Calculated properties

Within HSE, MgZnGeSe2S2 (C2) (remark: doubtful: it includes the strain energy of another functional's geometry) is found to have an energy of mixing from MgZnGeS4 and MgZnGeSe4 in the I-4 structure of 6.033 meV/atom.